r²SCAN gives Ba2LuIn3O8 (space group Pmc21, #26) a mass density of 7.62 g/cc, an energy above the convex hull of competing phases of 9 meV atom⁻¹ and a cohesive energy of 5.25 eV atom⁻¹. r²SCAN predicts that Ho2Ni2In (space group Cmmm, #65) has a mass density of 9.40 g/cc, an energy above the convex hull of competing phases of -36 meV atom⁻¹ and a Fermi-level density of states of 0.51 per eV per atom. r²SCAN+rVV10 predicts that Au3ScO6 (space group P-3m1) has a mass density of 9.07 g/cc and a cohesive energy of 4.33 eV atom⁻¹. r²SCAN+rVV10 predicts that NaCl-type LuS has a mass density of 9.02 g/cc, an energy above the convex hull of competing phases of -35 meV atom⁻¹, a cohesive energy of 5.95 eV atom⁻¹ and a Fermi-level density of states of 0.40 per eV per atom. r²SCAN gives PbOF (space group P-4m2, #115) a mass density of 8.94 g/cc, an energy above the convex hull of competing phases of 158 meV atom⁻¹ and a cohesive energy of 3.78 eV atom⁻¹. r²SCAN predicts that BaPt2Si2 (space group I4/mmm) has a mass density of 8.94 g/cc, a cohesive energy of 5.40 eV atom⁻¹ and a Fermi-level density of states of 0.445 per eV per atom. r²SCAN+rVV10 gives Th3Co3Sb4 (space group I-43d) a mass density of 10.24 g/cc, an energy above the convex hull of competing phases of 56 meV atom⁻¹, a cohesive energy of 5.25 eV atom⁻¹ and a Fermi-level density of states of 0.88 per eV per atom. PBEsol gives Ba2PdH2 (space group I4/mmm, #139) a mass density of 5.68 g/cc and a Fermi-level density of states of 0.60 per eV per atom. r²SCAN gives RaPdAs (space group P213) a mass density of 8.27 g/cc, an energy above the convex hull of competing phases of -52 meV atom⁻¹, a cohesive energy of 3.77 eV atom⁻¹ and a Fermi-level density of states of 0.27 per eV per atom. r²SCAN gives cubic CaIn2S4 a mass density of 3.80 g/cc, an energy above the convex hull of competing phases of 64 meV atom⁻¹ and a cohesive energy of 3.86 eV atom⁻¹. In the lab, CaIn2S4 (Fd-3m) shows a density of 4.198 g/cm³ (spinel, X-ray density). PBE predicts that KHf2Se4 (space group P2/m, #10) has a mass density of 5.87 g/cc, a cohesive energy of 4.83 eV atom⁻¹ and a Fermi-level density of states of 0.33 per eV per atom. r²SCAN predicts that ScCu2Si2 (space group I4/mmm, #139) has a mass density of 5.23 g/cc, an energy above the convex hull of competing phases of -35 meV atom⁻¹, a cohesive energy of 4.76 eV atom⁻¹ and a Fermi-level density of states of 0.20 per eV per atom. PBEsol gives KBi2CuS4 (space group P2/m) a mass density of 5.58 g/cc. r²SCAN gives Na3B7O12 (space group I-43d, #220) a mass density of 2.28 g/cc and a cohesive energy of 6.14 eV atom⁻¹. As measured, (Na2O)0.30(B2O3)0.70 (alloy, amorphous) has a density of 2.34 g/cm³ (annealed glass, batch composition, Archimedes in kerosene). r²SCAN predicts that SrSi (space group Pnma, #62) has a mass density of 3.48 g/cc, an energy above the convex hull of competing phases of 9 meV atom⁻¹, a cohesive energy of 3.77 eV atom⁻¹ and a Fermi-level density of states of 0.21 per eV per atom. As measured, SrSi (Cmcm) has a density of 3.49 g/cm³ (X-ray). r²SCAN predicts that BaPtP (space group P213, #198) has a mass density of 8.52 g/cc, an energy above the convex hull of competing phases of -141 meV atom⁻¹, a cohesive energy of 4.95 eV atom⁻¹ and a Fermi-level density of states of 0.32 per eV per atom.